Computed values

SiP2OF2 in P1, gap: HSE06, wavelength: 589, thickness: 500
functional: an independent-particle absorption spectrum (r²SCAN+rVV10, shifted to HSE06's gap)
computed height of the onset of absorption above the band gap: 0.00 eV
refractive index at 589 nm: 2.10
birefringence at 589 nm: 0.549

InSnF3 in No. 99, gap: HSE06, wavelength: 589, thickness: 500
functional: an independent-particle absorption spectrum (r²SCAN, shifted to HSE06's gap)
computed height of the onset of absorption above the band gap: 0.45 eV
refractive index at 589 nm: 1.95
birefringence at 589 nm: 0.045